[PBEsol] tetragonal Al3InP4 (I4/mmm), on the lattice of InAl3As4: density of states within about 0.2 eV of the Fermi level = 0.517 states/eV per atom
[WC] WCrB2 (Amm2): density of states within about 0.2 eV of the Fermi level = 0.571 states/eV per atom, mean Fermi velocity = 4.170 10⁵ m/s
[revTPSS] A15 V3Pt (Pm-3n): density of states within about 0.2 eV of the Fermi level = 1.435 states/eV per atom
[PBEsol] hexagonal C2InNb4P (P-6m2) (remark: doubtful: the average over energy may be far from the value at the Fermi level itself, and can even change the other way): density of states within about 0.2 eV of the Fermi level = 0.422 states/eV per atom